Calculated properties

According to HSE06 on r2SCAN geometries, an H atom (neighbours Zn at 1.84 Å (which has 4 O), In at 2.00 Å (5 O), In at 2.07 Å (4 O); nearest O at 2.53 and 2.76 Å; H at 2.19 Å) at an O vacancy holding two H (charge 0; as two H on metals; the missing O was bonded to 2 In, 1 Ga and 1 Zn; nearest metals Zn at 2.0 Å, Ga at 2.4 Å, In at 2.5 Å, In at 2.5 Å and Ga at 3.3 Å) in amorphous InGaZnO4 of low density (4.75 g/cm³) (remark: such values missed their lab check, which had only other elements; a learned potential made the glass; the sign means little, as η is near 1) has a quadrupole coupling C_Q of ²H of -0.035 MHz and a field-gradient asymmetry η of 0.97.
According to LAK on r2SCAN geometries, an O atom (bonded to 1 In, 1 Ga and 2 Zn; 3.30 Å from the defect) at an O vacancy holding one H (charge -1; as H on metal; the missing O was bonded to 1 Ga and 3 Zn; nearest metals Ga at 1.7 Å, Zn at 2.0 Å, Zn at 2.7 Å, Zn at 3.1 Å and Zn at 3.2 Å) in amorphous mixed oxide of indium, gallium and zinc in the atomic proportions 1:3:6 (remark: such values missed their lab check; a learned potential made the glass; it may ionize in a larger cell; metals trap two of the electrons, and in HSE06 such forms are almost never as stable as charge +1) has a quadrupole coupling C_Q of ¹⁷O of -2.83 MHz.
According to r2SCAN+rVV10, Si(111) with a full top-site H termination (one H per top Si atom) after adsorbing 1.7 HCl per nm² (1.15 nm² surface cell) (remark: a rebuilt layer, which a real surface needn't reach; from a provisional projection) has a mean Cl-Si ICOHP (added Cl bonded to 1 Si) of -6.79 eV and a mean Cl-Si bond order ICOBI (added Cl bonded to 1 Si) of 0.86.
At the detailed balance with unit sticking on rev-vdW-DF2 level, adsorbed SiCl3F on the Ru/Si-terminated (110) surface of CsCl-type RuSi (remark: this method missed its lab check on binding energies) shows a log10 of the desorption rate constant in s⁻¹ (200 °C) of 12.5, a log10 of the desorption rate constant in s⁻¹ (300 °C) of 13.0 and a log10 of the desorption rate constant in s⁻¹ (400 °C) of 13.3.